TiIn3 in I4/mmm
functional: DFT (r2SCAN)
average DOS within approximately ±0.2 eV of the Fermi level: 0.486 states/eV per atom
average Fermi velocity: 4.761 10⁵ m/s

Ti5MoCu2 in I4/mmm
functional: DFT (PBEsol)
average DOS within approximately ±0.2 eV of the Fermi level: 1.306 states/eV per atom
G_H: 39.42 GPa
Young's modulus (Voigt–Reuss–Hill average): 108.3 GPa
stiffness matrix element C11: 214.8 GPa
stiffness matrix element C12: 101.5 GPa
stiffness matrix element C13: 121.0 GPa